| compound | case | functional | remark | result |
|---|---|---|---|---|
| reaction Ni(acac)2* → Ni(CH3C(O)CHC(CH2)O)(acac)* + H* on Ni/Si-terminated NiSi(111) precovered with 5.2 Cl per nm² | 1.54 nm² cell, acac: acetylacetonate | optB88-vdW//rev-vdW-DF2 | the same calculation in rev-vdW-DF2 missed its lab check on clean surfaces' barriers; the layer rearranges into a higher form than its reference, and a lower one may exist; the search may have missed a lower arrangement of the layer; it binds differently on the clean surface | difference in gas-referenced transition-state energy between the covered and clean surfaces (covered − clean) 1.91 eV |
| GaN(0001) with 75 % F coverage relative to top-layer Ga | ligand transfer F* + SiHCl(CH3)2 → Cl* + SiHF(CH3)2, which hands Cl to a top Ga atom (originally bonded to 3 N and 3 F), 1.40 nm² surface cell | ωB97M-V//r²SCAN+rVV10 | r2SCAN+rVV10 missed its lab check on barriers; a barrierless path may exist; a higher saddle may lie on the way; a more strongly bound state lies off this path; other bonds change too; the polar slab has an unscreened field | overall barrier height with desorption, max(Ej − Ei) for state j after state i 1.29 eV |
| Sb2Te3 | Te recoil, tetradymite structure, PKA bonded to 3 Sb, 140-atom supercell at 0 K, r2SCAN+rVV10 lattice, recoil along [0.93 -1 0.07 0.06], 19° from the nearest bond direction, impact parameter 1.0 Å with the Sb atom 2.8 Å ahead | r²SCAN molecular dynamics | not checked against measurements; from the kinematics of one head-on collision with a free atom | threshold Xe ion energy for any lasting displacement damage 18.0 eV; minimum incident electron energy to transfer the threshold displacement energy (any surviving defect) 643 keV |
| a 4-atom Zn cluster on bare RuO2(110) | lowest form found, unreacted with the surface | DFT (PBEsol) | the same calculation in r2SCAN+rVV10 missed its lab check; the slab's magnetism may be an artefact | Eb/n relative to isolated adatoms (positive = attractive) 0.48 eV; reaction energy for cluster(N) → cluster(N−1) + isolated adatom, all adsorbed 0.53 eV; energy per atom relative to the bulk metal -0.09 eV; average binding energy per atom of the supported cluster, free-atom reference (positive = bound) 1.68 eV; energy required to break up into separate 2- and 2-atom clusters on the surface -0.44 eV |
| (0001) surface of β-Si3N4 with 6.0 F/nm² and 6.0 NH/nm² | surface F atom (bonded to Si, and to Zr of the adsorbate; level with the adsorbate-free surface's top heavy atom) beside intact adsorbed ZrCl4, adsorbate coverage of 0.67 per nm² | HSE06 ΔSCF on r²SCAN+rVV10 geometries | its lab check passed, but had no case like this | F 1s core ionization energy (relative to the vacuum level of the surface with no adsorbate, calibrated using one experimental peak) 692.42 eV |
| bare non-crystalline Al2O3 | C atom (in C5H7O2; bonded to H and 2 C) of reacted acetylacetone (enol) (split into C5H7O2 (on Al) and H (on O)), adsorbate coverage of 0.90 per nm² | PBEsol ΔSCF on r²SCAN+rVV10 geometries | one small patch, and a learned potential made the glass; other products may be lower | C 1s core ionization energy (relative to the vacuum level of the surface with no adsorbate, calibrated using one experimental peak) 290.56 eV |
| In-Zn-O in the amorphous phase (In:Zn at. ratio 1:5) | H atom (neighbours Zn at 1.69 Å (which has 3 O), Zn at 1.72 Å (3 O); nearest O at 2.46 and 2.69 Å; H at 1.53 Å) at two interstitial H from a split H2 (charge 0; as one H on metal and a hydroxyl; the metals nearest to either H are Zn at 1.7 Å, Zn at 1.7 Å, Zn at 2.3 Å, Zn at 2.4 Å and Zn at 2.6 Å) | LAK on r²SCAN geometries | such values missed their lab check, which had only other elements; a learned potential made the glass; the sign means little, as η is near 1 | NQCC C_Q for ²H -0.047 MHz; electric field gradient asymmetry parameter 0.94 |
| interstitial H near the interface of Al2O3 on Ge(001) | 3.9 Å into the Ge from interface 1, the upper (001) face of Ge against Al2O3, bonded to 2 Ge at charge +1, bonded to 1 Ge at charge -1 | HSE06 hybrid DFT | one site in one model; this method missed its lab check | Fermi energy relative to the Ge VBM at which charge states +1 and -1 are equally stable 0.35 eV; (+1/-1) charge transition level below the CBM of Ge 0.32 eV; +1/-1 CTL referenced to the VBM of amorphous Al2O3 2.63 eV; thermodynamic transition level (+1/-1), energy below the conduction band minimum of amorphous Al2O3 2.81 eV |